Computed values

wurtzite ZnO in P63mc, Cu on Zn's site, net spin 2 μB at charge +1 and 1 μB at charge 0 by DD-r²SCAN (remark: from an extrapolated curve; such values missed their lab check) => relaxation energy (charge +1, from the geometry of charge 0) 0.70 eV, Huang Rhys factor (charge +1, from the geometry of charge 0) 16
hydroxylated m-HfO2(-111) surface with 2.3 nm⁻² terminal OH, 2.3 nm⁻² bridging OH and 2.3 nm⁻² H2O, reaction O-H* + HfCl4 → O-HfCl3* + HCl (first ligand exchange), simulation box cross-sectional area: 1.31 nm2 by r²SCAN+rVV10 (remark: other bonds change too) => length of the new Hf-O bond in the product 2.05 Å
α-cristobalite SiO2(101) with 4.9 single silanols per nm², band of the Si-O stretch of OH bonded to Si (mixed with the bend of OH bonded to Si; motion of the slab's own bonds; 6 modes per cell) at the reacting site before the step O-H* + SiMe3(NC4H8) → O-SiMe2(NC4H8)* + CH4, 1.6 nm² cell by PBEsol (remark: not checked against measurements) => infrared intensity (per cell, field normal to the surface) 380 km/mol
monoclinic Ga2O3, V_O-Al_Ga associate, CN(O site) = 3 Ga at 1.91 Å on average, CN(Ga site) = 6 O at 2.00 Å on average, total moment 0 μ_B in the +2 charge state and 1 μ_B in the +1 charge state, using the metastable structure of the +2 charge state by r2SCAN (remark: one charge is never the lowest (negative U); the pair isn't bound at some charges) => mass-weighted displacement ΔQ between the charge states (+2/+1) 9.25 amu^½ Å, largest displacement of an atom between the charge states (+2/+1) 1.04 Å
Ta2N in P-3m1, No. 164, freestanding 1.96 nm (0001) film, atomic layers: 12, termination: Ta on N (both faces), unrelaxed first interlayer spacing: 1.26 Å, temperature: 300 K, current direction: [11-20] by r2SCAN (remark: not checked against measurements) => ballistic conductance per width 14.8 G₀/nm, ballistic conductance per cross-sectional area 0.586 ×10¹⁵ S/m², ratio to the bulk's ballistic conductance per area 0.833, ratio to the bulk's conductivity (at the same constant relaxation time) 0.592
[Hf(H3SiO4)2(OH)3(H2O)]- in aqueous media, octahedral, singlet, ligand bound by 2 O, protonated at O ×6; ligand, in any protonation state: silicate by ωB97M-V/SMD//B3LYP-D4 with 12 explicit outer waters => total intrinsic atomic orbital charge on the outer waters -0.09 e
the reaction MoOCl4* → MoCl4* + O* on Mo(321) precovered with 5.4 Al per nm², 1.11 nm² cell by r²SCAN+rVV10//rev-vdW-DF2 (remark: the same calculation in rev-vdW-DF2 missed its lab check on clean surfaces' barriers) => energy of the transition state relative to the gas-phase reactant -5.13 eV
HfZrO4 in Pc, La on Zr's site next to W on Hf's site, polar orthorhombic phase, Hf and Zr in alternate (001) planes, charge -1, spin 1, about C1 symmetry, nucleus: La with 8 O at 2.24 to 2.90 Å, part of the defect, 3.76 Å from the atom with the most spin by PBEsol on HSE06 geometries => net spin on the atom (in its Voronoi cell) 0.009 electrons